Calculated properties

Within DD-PBE0 on HSE06 geometries, a C interstitial paired with an Au substitutional (Cᵢ–Au_Si) in diamond cubic elemental silicon (charge -2, spin 1/2, about Cs symmetry, nucleus: Au with 5 Si at 2.42 to 2.52 Å, part of the defect, 3.48 Å from the atom with the most spin) (remark: another electronic state than HSE06's) is found to have a net spin on the atom (in its Voronoi cell) of 0.101 electrons.